Computed values

crystal  symmetry  case  theory  remark  result
KTP-type potassium germanyl phosphate  -  substitutional vanadium on the Ge site, lattice site 4a (0.13 0.5 0.56), growth environment most favourable for its incorporation  r2SCAN with HSE06 band edges  further charges may be stable  E$_{form}$ (E$_F$ at midgap) -0.02 eV
SrNb2O4  Pbcm  -  r2SCAN + SOC  -  intrinsic thermopower at 600 K with a scattering rate proportional to the density of states 949 uV/K